DFT results

With r2SCAN on r2SCAN+rVV10 geometries, we obtain for a Cl atom (in BCl2; bonded to B, and to Ru of the surface; one of 2 alike) of reacted BCl3 (split into BCl2 (on Ru) and Cl (on Ru)) on bare Ru(0001) (coverage 0.99 per nm²) (remark: other products may be lower) a ground-state Bader charge of Cl of -0.62 e, a Q_Bader of Cl (final state, incl. core-hole charge) of -0.07 e and a core-hole-induced increase in the adsorbate's Bader electron count (overestimates CT) of 0.70.

With r2SCAN on r2SCAN+rVV10 geometries, we obtain for a Cl atom (bonded to Si, and to Al of the surface) of intact adsorbed SiHCl3 on clean α-Al2O3(0001) surface (coverage 0.73 × 10¹⁴ cm⁻²) (remark: at best metastable, as a reacted form is lower; a bond of the surface opens) a ground-state Bader charge of Cl of -0.77 e, a Q_Bader of Cl (final state, incl. core-hole charge) of -0.02 e and a core-hole-induced increase in the adsorbate's Bader electron count (overestimates CT) of 0.15.